Computed values

When MgTaB4 (Immm) is calculated with r2SCAN, the real dielectric function ε_1(633 nm) is 0.13 and the imaginary part of the relative permittivity at 633 nm is 17.

When KIn(C2O4)2·4H2O (I41/a) is calculated with r²SCAN+rVV10, the 1s orbital population per H atom (occupied states) is 0.4, the occupied H 1s band center relative to the valence band maximum is -6.04 eV, the 2p orbital population per C atom (occupied states) is 1.9, the occupied C 2p band center relative to the valence band maximum is -6.15 eV, the 2p orbital population per O atom (occupied states) is 4.8 and the occupied O 2p band center relative to the valence band maximum is -2.95 eV.

When Mg14CoNi (Amm2) is calculated with r2SCAN, the interstitial electron count per f.u. is 0.28.

When Cu2AuPSe4 (I-42m) is calculated with r2SCAN, the density ρ is 6.45 g/cm³.